Calculated properties

r2SCAN molecular dynamics gives the recoil ejection of H2O from the surface of HBr-dosed clean amorphous HfO2, 5.0 HBr/nm² (kick along the outward normal to the group H2O as a whole, which has 1 O-Hf bond to the surface and whose O lies 3.60 Å below the highest atom, 1.19 nm² cell at 0 K, one trajectory after a recoil of 4.162 eV) (remark: may be off, as the trajectory didn't conserve energy well; a learned potential made the glass) a net restoring force F acting on the recoiling H2O at 146.87 fs of 0.16 eV/Å, a net restoring force F acting on the recoiling H2O at 177.6 fs of -0.01 eV/Å, a net restoring force F acting on the recoiling H2O at 207.6 fs of -0.05 eV/Å and a net restoring force F acting on the recoiling H2O at 236.1 fs of 0.01 eV/Å.